Calculated properties

formula	theory	remark	thermochemical reaction threshold ΔE(0 K) [eV]
the gas-phase dissociative ionization e⁻ + WO2 → WO + O⁺ + 2 e⁻	PBE0-D3(BJ)//ωB97X-D3(BJ)	not checked against measurements; a ground state's spin is unsure	20.58